DFT results

| Compound | System | Theory | Remark | out-of-plane E-field in the film (negative if depolarizing) [MV/cm] |
|---|---|---|---|---|
| orthorhombic (Pca2_1) Hf0.5Zr0.5O2(001) ferroelectric capacitor with Mo(110) electrodes at zero bias | 8 cation planes thick, ordered alloy, bcc Mo strained to fit the film, single domain, polarization counted from cubic fluorite, with Si in place of all the outermost cations at its top interface, polarized toward the top interface | PBEsol on r²SCAN+rVV10 geometries | not checked against measurements; an interface reacted | -2.8 |